Computed values

compound; symmetry; functional; result
rock-salt ScP; Fm3̄m; GGA-PBE; "density of states within about 0.2 eV of the Fermi level 0.128 states/eV per atom; shear modulus (Hill average) 63.70 GPa; Young's modulus (Hill average) 157.0 GPa; elastic constant C11 219.5 GPa; elastic constant C12 36.78 GPa; elastic constant C44 49.87 GPa"
tetragonal LiIn₃Ga₃Bi; P4mm; GGA-PBE; density of states within about 0.2 eV of the Fermi level 0.416 states/eV per atom